Crystal & Symmetry & Functional & Remark & net magnetic moment μ [Bohr magnetons per atom] \\
\hline
K16O9 & I4/mmm & r2SCAN & - & 0.0 \\
Ni3Th4Ge & Pmm2 & r2SCAN & the magnetic order is undecided & 0.2 \\
CuAsS2 & Pnma & r²SCAN+rVV10 & - & 0.0 \\
Cs2Sb3As3Te & P-1 & r²SCAN+rVV10 & - & 0.0 \\
Cu2AgBa3S3F3 & Pmmn & r2SCAN & - & 0.0 \\
Cu4V3 & I4/mmm & r2SCAN & - & 0.0 \\
PdIn7V7O28(SO4) & P1 & r²SCANh & - & 0.0 \\
AlZrCN & P3m1 & r2SCAN & - & 0.0 \\
Ba3GeO & Pnma & PBEsol & - & 0.0 \\
ScLiTe2 & Fd-3m & r2SCAN & - & 0.0 \\
Lu2Te3 & Fddd & r2SCAN & - & 0.0 \\
Ti10O19 & P-1 & r2SCAN & the magnetic order is undecided & 0.1 \\
SmSrSbS4 & Pnma & r²SCAN+rVV10 & 4f moments left out & 0.0 \\
Cu31BiO48 & R3 & r²SCAN+U & the magnetic order is undecided & 0.0 \\
Zn13Tb4 & Im-3m & r2SCAN & 4f moments left out & 0.0 \\
TaInRa2O6 & Fm-3m & r2SCAN & - & 0.0 \\